formula; space group; system; theory; remark; result
β-Ga2O3; C2/m, #12; complex formed by substitutional iron on the gallium site and hydrogen in an interstitial position, Ga site in a shell of 6 O, mean radius 2.00 Å, charge states +1 and 0 with net moments of 5 μB and 4 μB respectively, the +1 state being metastable; DD-r²SCAN; such barriers missed their lab check, and real ones can be far lower; "classical barrier for electron capture at charge state +1 (configuration-coordinate diagram) 0.11 eV; Marcus barrier for conduction-band electron capture by the +1 charge state 0.09 eV"
MgO; Fm-3m; Au on Mg's site, net spin 1 μB at charge +2 and 2 μB at charge +1; DD-r²SCAN; "the spin is unsure; a lower electronic state was found; from an extrapolated curve; such barriers missed their lab check, and real ones can be far lower"; Eb,p (classical, CC diagram, q = +1 before capture) 0.07 eV
rutile SnO2; P42/mnm; vacancy of O, net spin 1 μB at charge +1 and 0 μB at charge 0; HSE06; such barriers missed their lab check, and real ones can be far lower; Eb,p (classical, CC diagram, q = 0 before capture) 0.58 eV
Si; -; complex formed by a substitutional aluminum dopant and a substitutional gallium dopant, net magnetization 0 μB (q = 0), 1 μB (q = -1); DD-r²SCAN; "from an extrapolated curve; such barriers missed their lab check, and real ones can be far lower"; "classical barrier for electron capture at charge state 0 (configuration-coordinate diagram) 0.18 eV; Eb,p (classical, CC diagram, q = -1 before capture) 0.19 eV"
c-In2O3; -; substitutional nitrogen on the oxygen site, net magnetization 1 μB (q = +2), 0 μB (q = +1); HISS; "one charge is never the lowest (negative U); such barriers missed their lab check, and real ones can be far lower"; "classical barrier for electron capture at charge state +2 (configuration-coordinate diagram) 0.00 eV; Marcus barrier for conduction-band electron capture by the +2 charge state 0.00 eV"
monoclinic HfO2; P21/c, #14; complex formed by substitutional tungsten on the hafnium site and a vacancy on the oxygen sublattice, O site in a shell of 4 Hf, mean radius 2.20 Å, charge states +2 and +1 with net moments of 2 μB and 1 μB respectively, the +2 state being metastable; r2SCAN; such barriers missed their lab check, and real ones can be far lower; "classical barrier for electron capture at charge state +2 (configuration-coordinate diagram) 0.45 eV; Marcus barrier for conduction-band electron capture by the +2 charge state 0.42 eV"
alpha-Al2O3; -; complex formed by substitutional carbon on the oxygen site and hydrogen in an interstitial position, net magnetization 1 μB (q = 0), 0 μB (q = -1); HSE06; such barriers missed their lab check, and real ones can be far lower; "classical barrier for electron capture at charge state 0 (configuration-coordinate diagram) 1.78 eV; Marcus barrier for conduction-band electron capture by the 0 charge state 1.38 eV; Eb,p (classical, CC diagram, q = -1 before capture) 1.49 eV; Marcus barrier height for hole trapping at the defect with charge -1 0.67 eV"
HfZrO4; Pc, #7; substitutional yttrium on the zirconium site, net magnetization 2 μB (q = +1), 1 μB (q = 0); HSE06; "the same atoms are lower as another defect; the host also self-traps holes; such barriers missed their lab check, and real ones can be far lower"; Eb,p (classical, CC diagram, q = 0 before capture) 0.09 eV
AlN; -; substitutional rhenium on the aluminum site, net magnetization 1 μB (q = +3), 2 μB (q = +2); HISS; such barriers missed their lab check, and real ones can be far lower; "Eb,p (classical, CC diagram, q = +2 before capture) 0.00 eV; Marcus barrier height for hole trapping at the defect with charge +2 0.00 eV"
InGaZnO4; P2/m; Si on Ga's site next to a vacancy of In, with its cations ordered, on the In site with 6 O neighbours at a mean 2.19 Å, net spin 2 μB at charge +2 and 1 μB at charge +1; DD-r²SCAN; "the same atoms are lower as another defect; from an extrapolated curve; such barriers missed their lab check, and real ones can be far lower"; classical barrier for electron capture at charge state +2 (configuration-coordinate diagram) 0.48 eV
GaN; -; complex formed by substitutional boron on the gallium site and substitutional beryllium on the gallium site, net magnetization 1 μB (q = 0), 0 μB (q = -1); HISS; "the pair isn't bound at some charges; such barriers missed their lab check, and real ones can be far lower"; classical barrier for electron capture at charge state 0 (configuration-coordinate diagram) 1.27 eV
CaF2; Fm-3m, #225; vacancy on the calcium sublattice, net magnetization 0 μB (q = 0), 1 μB (q = -1); HISS; "a lower electronic state was found; one vibration describes it poorly; such barriers missed their lab check, and real ones can be far lower"; "Eb,p (classical, CC diagram, q = -1 before capture) 0.30 eV; Marcus barrier height for hole trapping at the defect with charge -1 0.32 eV"
baddeleyite (ZrO2); -; substitutional antimony on the zirconium site, net magnetization 1 μB (q = 0), 0 μB (q = -1); DD-r²SCAN; "one charge is never the lowest (negative U); the host also self-traps holes; such barriers missed their lab check, and real ones can be far lower"; "Eb,p (classical, CC diagram, q = -1 before capture) 1.28 eV; Marcus barrier height for hole trapping at the defect with charge -1 0.83 eV"
β-SiC; -; substitutional molybdenum on the silicon site, net magnetization 1 μB (q = +1), 2 μB (q = 0); r2SCAN; "from an extrapolated curve; such barriers missed their lab check, and real ones can be far lower"; Eb,p (classical, CC diagram, q = 0 before capture) 0.35 eV
zinc-blende SiGe; -; substitutional copper on the silicon site, alloy with ordered site occupancy, spin-only moment 0 μ_B at charge state -1, 1 μ_B at charge state -2; r2SCAN; "the spin is unsure; such barriers missed their lab check, and real ones can be far lower"; "classical barrier for electron capture at charge state -1 (configuration-coordinate diagram) 0.10 eV; Marcus barrier for conduction-band electron capture by the -1 charge state 0.13 eV; Marcus barrier height for hole trapping at the defect with charge -2 1.17 eV"
wurtzite ZnO; P63mc; Ru on Zn's site, net spin 0 μB at charge +2 and 1 μB at charge +1, in a metastable form at charge +1; HISS; "a lower electronic state was found; from an extrapolated curve; such barriers missed their lab check, and real ones can be far lower"; classical barrier for electron capture at charge state +2 (configuration-coordinate diagram) 0.00 eV
GaAs; -; complex formed by substitutional boron on the gallium site and a vacancy on the arsenic sublattice, spin magnetic moments of 1 and 0 μB in charge states 0 and -1, respectively, metastable in charge state 0; DD-r²SCAN; "the same atoms are lower as another defect; a lower electronic state was found; the pair isn't bound at some charges; one vibration describes it poorly; such barriers missed their lab check, and real ones can be far lower"; "classical barrier for electron capture at charge state 0 (configuration-coordinate diagram) 0.01 eV; Marcus barrier for conduction-band electron capture by the 0 charge state 0.00 eV"
alpha-quartz SiO2; -; complex formed by substitutional germanium on the silicon site and sodium in an interstitial position, spin magnetic moments of 1 and 0 μB in charge states 0 and -1, respectively, metastable in charge state -1; r2SCAN; "one charge is never the lowest (negative U); such barriers missed their lab check, and real ones can be far lower"; "classical barrier for electron capture at charge state 0 (configuration-coordinate diagram) 0.02 eV; Marcus barrier for conduction-band electron capture by the 0 charge state 0.02 eV; Eb,p (classical, CC diagram, q = -1 before capture) 1.76 eV; Marcus barrier height for hole trapping at the defect with charge -1 1.19 eV"
tetragonal SrTiO3; -; substitutional silver on the titanium site, net magnetization 1 μB (q = 0), 2 μB (q = -1); DD-r²SCAN; "one charge is never the lowest (negative U); depends on the cell's size; may include a distortion of the host itself; such barriers missed their lab check, and real ones can be far lower"; "classical barrier for electron capture at charge state 0 (configuration-coordinate diagram) 0.46 eV; Marcus barrier for conduction-band electron capture by the 0 charge state 0.62 eV; Marcus barrier height for hole trapping at the defect with charge -1 0.00 eV"
rhombohedral perovskite LaAlO3; -; substitutional magnesium on the aluminum site, net magnetization 3 μB (q = +2), 2 μB (q = +1); HISS; such barriers missed their lab check, and real ones can be far lower; Eb,p (classical, CC diagram, q = +1 before capture) 0.12 eV
beta-Si3N4; -; complex formed by substitutional carbon on the silicon site and substitutional carbon on the silicon site, spin magnetic moments of 0 and 1 μB in charge states -2 and -3, respectively, metastable in charge state -2; HISS; "it has rearranged away from the named sites; one charge is never the lowest (negative U); the carrier changes its orbital on the way; one vibration describes it poorly; from an extrapolated curve; such barriers missed their lab check, and real ones can be far lower"; classical barrier for electron capture at charge state -2 (configuration-coordinate diagram) 0.17 eV
cubic Y2O3; Ia-3; Hf on Y's site, on the Y site with 6 O neighbours at a mean 2.28 Å, net spin 0 μB at charge +1 and 1 μB at charge 0, in a metastable form at charge +1; HISS; "from an extrapolated curve; such barriers missed their lab check, and real ones can be far lower"; "classical barrier for electron capture at charge state +1 (configuration-coordinate diagram) 0.12 eV; Marcus barrier for conduction-band electron capture by the +1 charge state 0.12 eV"
rutile TiO2; P42/mnm, #136; substitutional manganese on the titanium site, net magnetization 4 μB (q = -1), 5 μB (q = -2); r2SCAN; "the carrier changes its orbital on the way; depends on the cell's size; from an extrapolated curve; such barriers missed their lab check, and real ones can be far lower"; "classical barrier for electron capture at charge state -1 (configuration-coordinate diagram) 0.09 eV; Marcus barrier for conduction-band electron capture by the -1 charge state 0.09 eV"
zinc-blende BN; -; vacancy on the nitrogen sublattice, net magnetization 1 μB (q = +2), 0 μB (q = +1); HSE06; such barriers missed their lab check, and real ones can be far lower; "Eb,p (classical, CC diagram, q = +1 before capture) 0.05 eV; Marcus barrier height for hole trapping at the defect with charge +1 0.04 eV"